Computed values

MeCpRh(CHD)/O2 thermal ALD of Rh on Rh(100), doses: 10 Pa for 2 s then 100 Pa for 10 s, with 5 s purges, chd: 1,3-cyclohexadiene
functional: a mean-field microkinetic model on r2SCAN+rVV10//rev-vdW-DF2 (worse than guessing on published processes)
remark: this model missed its lab check; the model has no sink for the precursor's carbon, so any that stays limits growth; saturation is unsure, as dense layers rebuild the surface; no growth of Rh, with solid Rh2O3 favoured; that may be false, as this functional puts deposition too far uphill
net GPC (Rh, 200 °C): 0.00 atoms/nm²